First-principles data

| formula | space group | system | theory | result |
|---|---|---|---|---|
| NaClF₆ | C2/m, no. 12 | - | r2SCAN+rVV10 shifted to the HSE06 gap | long-wavelength index of refraction 1.85; clamped-ion dielectric permittivity ε(∞) 3.41; refractive index at 589 nm 1.93; Δn (long-wavelength limit) 0.079; birefringence (λ = 589 nm) 0.098; reciprocal dispersive power 14 |
| Cu₄Er₃Ge₄ | Immm, no. 71 | - | r2SCAN | mean ε2 over 800–2500 nm (interband only, no Drude term) 18 |
| NbAcO₄ | I4₁/a, no. 88 | - | r2SCAN | average net Bader charge per Ac atom 2.38 e; average net Bader charge per Nb atom 2.74 e; average net Bader charge per O atom -1.28 e |
| InSrGe | Pnma, no. 62 | - | r2SCAN | CIE L* 77; redness (a*) 0.00; CIELAB b* (+ yellow, − blue) -2; C* (CIELAB color) 2 |
| Hf₂CS | R3m, no. 160 | - | r2SCAN | imaginary dielectric function ε_2 (interband only) at 0.5 eV 15; imaginary dielectric function ε_2 (interband only) at 0.75 eV 28; imaginary dielectric function ε_2 (interband only) at 1 eV 42; imaginary dielectric function ε_2 (interband only) at 1.25 eV 31; imaginary dielectric function ε_2 (interband only) at 1.5 eV 23; imaginary dielectric function ε_2 (interband only) at 2 eV 14 |
| Bi₃GdO₄Br₄ | P4mm, no. 99 | - | r2SCAN+rVV10 | largest magnetic moment from the spin density integrated over an atomic sphere 6.86 Bohr magnetons |
| TaCs₃F₈ | P6₃mc, no. 186 | - | r2SCAN | E(VB) − E(VB−1) 0.06 eV |
| AuPF₆ | Fm-3m, no. 225 | - | r2SCAN | dE_g/dP -42.1 meV/GPa; calculated slope of E_g versus the natural logarithm of volume 1.32 eV; calculated derivative of the smallest direct gap with respect to ln V 1.31 eV; bulk modulus (K) 31.3 GPa |
| Ag₁₀YBa | Pmmm, no. 47 | - | r2SCAN | V/N 21.5 Å³/atom |
| Sc₂ErCs₃Te₆ | C2/m, no. 12 | - | r2SCAN+rVV10 shifted to the HSE06 gap | long-wavelength index of refraction 2.57; clamped-ion dielectric permittivity ε(∞) 6.62; refractive index at 589 nm 3.00; Δn (long-wavelength limit) 0.152; birefringence (λ = 589 nm) 0.373; E_onset (direct absorption, α = 1/μm) 2.36 eV |
| Ir₄NiW₃ | I4/mmm, no. 139 | - | r2SCAN | number of electrons in occupied 5d states per W atom 4.9; occupied W 5d band centre relative to E_F -3.57 eV; number of electrons in occupied 3d states per Ni atom 8.8; occupied Ni 3d band centre relative to E_F -2.00 eV; number of electrons in occupied 5d states per Ir atom 7.9; occupied Ir 5d band centre relative to E_F -3.84 eV |
| alpha-lanthanum(III) sulfide | - | - | r2SCAN+rVV10 shifted to the HSE06 gap | calculated absorption onset energy minus bandgap 0.76 eV; E_onset (direct absorption, α = 10/μm) 3.18 eV; α_dir(589 nm) 0.085 per μm; photovoltaic efficiency limit of a 0.5 μm film from direct optical transitions 11.4 % |
| HgSr₂O₂I₂ | C2/m, no. 12 | - | r2SCAN+rVV10 | main component V_zz of the EFG tensor at Sr 6.68 ×10²¹ V/m²; quadrupole asymmetry parameter for strontium 0.97; Sr quadrupolar coupling constant C_Q (absolute value) 49.3 MHz; Sr NQR frequency ν_NQR (highest line) 7.54 MHz; main component V_zz of the EFG tensor at O 12.4 ×10²¹ V/m²; quadrupole asymmetry parameter for oxygen 0.01 |
| ScCs₃Sb₂Te₆ | C2/m, no. 12 | Sb-121 Moessbauer spectrometry | r2SCAN+rVV10 | δ_IS (Sb, rel. to InSb) -7.05 mm/s; e²qQ for Sb 0.35 mm/s; main component V_zz of the EFG tensor at Sb -0.80 ×10²¹ V/m²; quadrupole asymmetry parameter for antimony 0.04 |
| SnFeF₆ | P-1, no. 2 | - | r2SCAN+U | density of states effective mass for electrons 0.61 m_0; conduction band effective density of states N_c at room temperature 1.2e+19 cm⁻³; CB1–CB2 separation within the CBM spin channel 1.27 eV; hole density-of-states effective mass 26 m_0; effective valence band density of states (300 K) 3.3e+21 cm⁻³; VB1–VB2 splitting in the spin channel of the VBM 0.00 eV |
| VScBa₂O₆ | Fm-3m, no. 225 | - | r2SCAN | V/N 13.0 Å³/atom |